With r²SCAN+rVV10, we obtain for a single adatom of Mo on Cu(100) with one quarter of its top-layer sites taken by Pb (remark: functionals disagree on its spin; the added element's arrangement is assumed) a shortest adatom–Cu bond length at the saddle point of the hop with the lowest activation energy of 2.48 angstrom, a vertical distance above the clean surface's outermost atom at the saddle of the minimum-barrier hop of 1.40 angstrom, an atoms-in-molecules (AIM) charge at the saddle point of the minimum-barrier hop of 0.34 e and an abs(μ$_{spin}$) on the adatom (Hirshfeld, easiest-hop saddle) of 4.15 Bohr magnetons.